alpha-Al2O3, W_Al, q = +3, w/o free-carrier scattering, directional avg. by PBEsol (partly with r2SCAN force constants) + T-matrix and Boltzmann transport (remark: the same calculation in r2SCAN missed its lab check on dopants that give free carriers; the defect's scattering is probably a little low) => κL at 300 K with 1 × 10¹⁷ defects/cm³ 36.4 W m⁻¹ K⁻¹, κL at 300 K with 1 × 10¹⁸ defects/cm³ 36.0 W m⁻¹ K⁻¹, lattice heat conductivity for 1 × 10¹⁹ defects per cubic centimeter at 300 K 33.0 W m⁻¹ K⁻¹, phononic thermal conductivity at 300 K with 1 × 10²⁰ defects per cubic centimeter 22.0 W m⁻¹ K⁻¹, κph (T = 300 K, n_def = 1 × 10²¹ cm⁻³) 8.59 W m⁻¹ K⁻¹
Si2Cl6 adsorbed on Ru(0001), with a full layer of H in fcc hollows, coverage 0.99 per nm², intact by r2SCAN+rVV10 (remark: not checked against measurements) => E_slab+ads − E_slab − E_ads,free -0.57 eV
cubic BN, B_i, energetically preferred configuration in each charge state by r2SCAN (remark: not checked against measurements) => relaxation volume in charge state +3 with the Fermi level at the valence band maximum 8.3 Å³, relaxation volume in charge state +3 with the Fermi level at the conduction band minimum 9.9 Å³, biaxial strain coefficient of the formation energy ((001) plane, tensile strain positive) in charge state +3, Fermi energy at the valence-band maximum -319 meV/%, dE_f/dε (uniaxial stress ∥ [110], tensile ε > 0, q = +3, EF = E_VBM) -160 meV/%
insertion reaction SiH2I2 + SiCl2 → SiH2ISiCl2I in the gas phase by CCSD(T)//ωB97X-D3(BJ) (remark: the same calculation in ωB97M-V missed its lab check on activation energies; its basis overbinds saddles with such heavy atoms, so the barrier is probably too low) => enthalpy of activation at 298 K (singlet pathway, from separated reactants) 33.9 kJ mol⁻¹